DFT results

CuZn2AlSe4 [#121], (110) face
functional: r²SCAN
surface energy: 0.47 J/m²

YSiH [Cmcm], (130) surface
functional: r²SCAN
surface energy: 1.02 J/m²

CrFeAs2 [Pnnm], (011) surface
functional: r²SCAN
remark: perhaps lowered by a distortion
surface energy: 1.10 J/m²

Nb3Fe20B6 [#225], (100) face
functional: r²SCAN
surface energy: 2.81 J/m²

Ca2HfO4 [Pbam], (130) surface
functional: r²SCAN
surface energy: 1.31 J/m²

Ag8Au3 [C2/m], (113) surface
functional: r²SCAN
surface energy: 0.92 J/m²

YPtIn [#189], (20-21) face
functional: r²SCAN
surface energy: 1.23 J/m²

PbSiO4 [#82], (100) face
functional: r²SCAN
surface energy: 0.63 J/m²

Ti3VN4 [#221], (100) face
functional: r²SCAN
surface energy: 1.51 J/m²

K3BAs2 [#15], (010) face
functional: r²SCAN
surface energy: 0.24 J/m²

Fe2Ni5 [#15], (010) face
functional: r²SCAN
surface energy: 2.19 J/m²

Sr3Ta4O12 [#204], (100) face
functional: r²SCAN
surface energy: 1.25 J/m²

columbite nickel niobate, (211) face
functional: r2SCAN+U
surface energy: 1.08 J/m²

Bi3GeSe6 [#146], (0001) face
functional: r2SCAN+rVV10
surface energy: 0.23 J/m²

ilmenite-type calcium stannate, (01-12) face
functional: r2SCAN+rVV10
surface energy: 1.31 J/m²

Ca2CdAs2 [#36], (130) face
functional: r²SCAN
surface energy: 0.71 J/m²